{"formula": "thermal ALD of W on W(110) from WBr5, then O2", "case": "doses: 10 Pa for 2 s then 100 Pa for 10 s, with 5 s purges", "xc": "a mean-field microkinetic model on optB88-vdW//rev-vdW-DF2 (worse than guessing on published processes)", "remark": "this model missed its lab check; saturation is unsure, as dense layers rebuild the surface; no growth of W, with solid W17O47 favoured; that may be false, as this functional puts deposition too far uphill", "net growth per cycle (GPC) of W at 100 °C [atoms/nm²]": 0.00, "net growth per cycle (GPC) of W at 300 °C [atoms/nm²]": 0.00, "net growth per cycle (GPC) of W at 400 °C [atoms/nm²]": 0.00}